Calculated properties

Within DFT (r2SCAN), Zr2NiBiP [P63/mmc, no. 194] is found to have a formation energy of -0.87 eV per atom.
Sr2Ta2O7 [C2/m, no. 12] was studied in SevenNet-0 (machine-learned potential), where its formation energy equals -3.04 eV per atom.
Fe2Se3O12 [P21/c] was studied in r2SCAN+rVV10 (remark: not the ground state), where its formation energy equals -0.96 eV per atom.
Y4PtAl3 [Pmm2] was studied in TM (remark: doubtful: it includes the strain energy of another functional's geometry), where its formation energy equals -0.60 eV per atom.
Within HSE06+D3(BJ), C26H17I2NO4 [P-1, no. 2] (remark: doubtful: it includes the strain energy of another functional's geometry) is found to have a formation energy of -0.13 eV per atom.
Within DFT (PBEsol), CuAgSc2S3Te [Cm, no. 8] is found to have a formation energy of -0.99 eV per atom.
Within DFT (r2SCAN), Zr2IrPd3Si4 [P-4m2, no. 115] is found to have a formation energy of -0.80 eV per atom.
YLuBi [P4/nmm] was studied in DFT-LDA (remark: doubtful: it includes the strain energy of another functional's geometry), where its formation energy equals -0.67 eV per atom.
V4WCr3N4 [Amm2, no. 38] was studied in DFT (r2SCAN), where its formation energy equals -0.76 eV per atom.
Within PBEsol+D4+SOC, Sb3Se4 [P63/m, no. 176] (remark: doubtful: it includes the strain energy of another functional's geometry) is found to have a formation energy of -0.05 eV per atom.
Within hybrid DFT (HSE06), HgSc2Zr [P4/mmm, no. 123] (remark: doubtful: it includes the strain energy of another functional's geometry) is found to have a formation energy of -0.28 eV per atom.
AlNb2Mo [P4/mmm, no. 123] was studied in hybrid DFT (HSE06) (remark: doubtful: it includes the strain energy of another functional's geometry), where its formation energy equals -0.23 eV per atom.
Within LAK, CaZn3O4 [Cm, no. 8] (remark: doubtful: it includes the strain energy of another functional's geometry) is found to have a formation energy of -2.06 eV per atom.
CrGa [P213, no. 198] was studied in DFT (r2SCAN) (remark: not the ground state; doubtful), where its formation energy equals 0.38 eV per atom.
TaTiNi2 [P4/mmm, no. 123] was studied in LAK (remark: doubtful: it includes the strain energy of another functional's geometry), where its formation energy equals -0.09 eV per atom.
Ag2ZrSe3 [Cmc21, no. 36] was studied in MACE-MPA-0 (machine-learned potential), where its formation energy equals -0.59 eV per atom.
Within DFT (PBEsol), Ga4SbSe3 [I4/mmm, no. 139] is found to have a formation energy of -0.31 eV per atom.
Nb3Ir3Ge2Si [P-62m, no. 189] was studied in r2SCAN-L (remark: doubtful: it includes the strain energy of another functional's geometry), where its formation energy equals -0.53 eV per atom.
Na6ZnSn2 [C2/m, no. 12] was studied in revTPSS (remark: doubtful: it includes the strain energy of another functional's geometry), where its formation energy equals -0.17 eV per atom.
KIrS2 [R-3m, no. 166] was studied in MACE-MPA-0 (machine-learned potential), where its formation energy equals -0.69 eV per atom.
Within hybrid DFT (HSE06), NaLiZnS2 [I-4m2, no. 119] is found to have a formation energy of -1.12 eV per atom.
Within DFT (PBEsol), PbCu2O2 [I41/amd, no. 141] is found to have a formation energy of -0.64 eV per atom.
Ni2CuAgIn2 [Amm2] was studied in DFT (PBEsol), where its formation energy equals 0.00 eV per atom.
Sr2LiAgIn4Sn2 [Amm2, no. 38] was studied in r2SCAN+SOC, where its formation energy equals -0.46 eV per atom.